DFT results

With HSE06 on r2SCAN+rVV10 geometries, we obtain for a free-standing slab model of the anatase (I41/amd) TiO2 (112) surface containing 6 cation layers (each face with 1 extra O in peroxide form per 29 Å² surface cell) (remark: not checked against measurements; these methods wrongly put other TiO2 phases below rutile) an energy with respect to bulk rutile (P42/mnm) and gas-phase O2 at 0 K of 266.8 meV per cation and an energy of the bulk counterpart above bulk rutile (P42/mnm) of -91.7 meV per cation.